Computed values

| crystal | space group | functional | remark | formation energy [eV per atom] |
|---|---|---|---|---|
| HgIn2PbI3Cl | Cm | DFT-PBEsol | - | -0.64 |
| tetragonal NiPt2Zr5 | #115 | hybrid DFT (HSE06) | doubtful: it includes the strain energy of another functional's geometry | -0.60 |